Simulation summary

| Crystal | Space group | System | Method | Result |
|---|---|---|---|---|
| Mo6IrAu | Pm-3 | Pt substituting for Au, 1 in 4 | PBE | unit cell dimension a 5.017 Å; ⟨d⟩ from the doped site to its 12 NNs 2.799 Å; relative variation of the volume per atom -0.441 % |
| TiVSi4 | P21/m | substitutional Cr impurity at the vanadium site, 1 in 4 | PBE | unit cell dimension a 6.823 Å; unit cell dimension b 3.580 Å; cell length c 6.950 Å; ⟨d⟩ from the doped site to its 10 NNs 2.594 Å; relative variation of the volume per atom -0.235 % |
| Sb4S4BrI3 | Pm | - | PBE+D3(BJ) | unit cell dimension a 8.389 Å; unit cell dimension b 4.026 Å; cell length c 10.02 Å |
| Ti2SiGe | P-6m2 | - | PBEsol | unit cell dimension a 3.480 Å; cell length c 6.454 Å; crystallographic density D_x 4.818 g/cm3; avg. NN distance r_NN 2.567 Å; smallest interatomic separation 2.557 Å |